DFT results

crystal, symmetry, theory, "speed of sound (shear waves, polycrystal) [km s⁻¹]", Debye temperature from elastic constants [K]
Cd2Hg4SeS5, "P1, no. 1", MACE-MPA-0+D3(BJ) (machine-learned potential), 1.372, 155.2
Hf3ZrNi4Ga2Sb2, "C2, no. 5", SevenNet-l3i5 (machine-learned potential), 2.015, 256.2
B8C4Se3S, "C2, no. 5", MACE-MPA-0 (machine-learned potential), 5.459, 836.8
Ta7NbN6, "C2/m, no. 12", PET-OMat-S (machine-learned potential), 3.333, 482.6
Cr2CoNi5, "I4/mmm, no. 139", PET-OMat-S (machine-learned potential), 3.481, 518.6
K3NaH4S4, "P1, no. 1", PET-OMAD-S (machine-learned potential), 1.407, 155.8
Sc5SiSe2S2, "C2/m, no. 12", DFT (r2SCAN), 3.766, 462.6
LaYMg4Cd2, "P4/mmm, no. 123", hybrid DFT (HSE06), 2.393, 273.1
YFeGe, "I4/mmm, no. 139", DFT (PBEsol), 2.974, 376.2
MnFePt2Ni8, "C2/m, no. 12", PET-OMat-S (machine-learned potential), 2.843, 410.4
Ti3Fe5RuSi3, "Imm2, no. 44", DFT (PBEsol), 4.548, 665.9
ZnCdSn2Sb4, "I-4, no. 82", DFT (PBEsol), 1.905, 198.3